compound & space group & case & theory & E$_{vac}$ − E$_{F}$ [eV] \\
\hline
chromium triiodide & - & Mn$_\text{Cr}$ in a sheet, site fraction 1/8 & mBEEF & 6.0 \\
Ni4Au2Sn7 & - & (001) film, about 8 Å thick (on the ordered crystal's own axes), with Pb for the outermost Sn & HSEsol & 4.6 \\
TiTaW(11$\bar{2}$0) slab & P3m1, #156 & 9.0 Å thick layer & r2SCAN & 4.7 \\
TiVW(100) slab & P4/nmm, #129 & 10.8 Å thick layer & r2SCAN & 3.8 \\
SrMg$_{5}$In$_{6}$(010) slab & Cmmm, #65 & 7.1 Å thick layer & r2SCAN & 3.9 \\
MgYCu$_{2}$(110) slab & Fm$\bar{3}$m, #225 & 9.3 Å thick layer & r2SCAN+D3(BJ)+SOC & 3.1 \\
Y2Cu2O5 & C2/m & (100) surface, 11.5 Å film & PBEsol & 5.0 \\
Sc$_{4}$Ru$_{3}$Co(100) slab & I4/mmm, #139 & 4.4 Å thick layer & PBEsol & 3.7 \\
LaPd$_{2}$Ga(11$\bar{2}$0) slab & R$\bar{3}$m, #166 & 4.4 Å thick layer & r2SCAN+SOC & 3.7 \\
LaIrZn & Pnma & (001) surface, 12.3 Å film & HSE03 & 2.5 \\
YCu$_{4}$Al$_{2}$(101) slab & I4/mmm, #139 & 11.9 Å thick layer & PBEsol & 4.7 \\
Co$_{3}$Ni(11$\bar{2}$0) slab & R$\bar{3}$m, #166 & 4.9 Å thick layer & r2SCAN & 4.5 \\
Hf2TiSe2Te4 & C2/m & sheet, 1 layer & r2SCAN & 5.0 \\
CaZn4Al2 & I4/mmm & (101) surface, 8.2 Å film & optB88-vdW & 4.5 \\
Na$_{2}$PtS$_{2}$(010) slab & Immm, #71 & 9.9 Å thick layer & LDA & 5.0 \\
ScZr$_{2}$Zn$_{5}$(100) slab & I4/mmm, #139 & 8.9 Å thick layer & HISS & 4.0 \\
Ru$_{2}$IrCuAl$_{2}$(110) slab & P4/mmm, #123 & 8.4 Å thick layer & BEEF-vdW & 5.0 \\
Zr$_{2}$ZnIn(110) slab & P4/mmm, #123 & 6.4 Å thick layer & r2SCAN+D3(BJ) & 3.7 \\
AgAl$_{3}$(100) slab & P4/nmm, #129 & 7.2 Å thick layer & LDA & 4.3 \\
Sc$_{2}$ZrIn(100) slab & I$\bar{4}$m2, #119 & 4.3 Å thick layer & PBEsol & 3.2 \\
ZrTiMoPd(110) slab & F$\bar{4}$3m, #216 & 4.5 Å thick layer & PBEsol & 4.1 \\
YZr$_{2}$Ga(001) slab & Cmcm, #63 & 8.3 Å thick layer & LDA & 3.6 \\
ScNi$_{2}$Ge$_{3}$(001) slab & I4/mmm, #139 & 11.9 Å thick layer & r2SCAN & 5.1 \\
VW$_{3}$Cr$_{4}$(110) slab & P4/mmm, #123 & 6.3 Å thick layer & r2SCAN+rVV10 & 5.0 \\